Compound & System & Functional & Result \\
\hline
3C-silicon carbide & $\mathrm{La_{Si}}$, charge -1 & DFT (r2SCAN) & on-site force constant of La (in any direction) 20.0 eV/Å² \\
monoclinic gallium oxide & $\mathrm{La_{Ga}}$, octahedral Ga site, neutral & hybrid DFT (HSE06) & on-site force constant of La (softest direction) 14.0 eV/Å²; on-site force constant of La (intermediate direction) 18.4 eV/Å²; on-site force constant of La (stiffest direction) 23.9 eV/Å² \\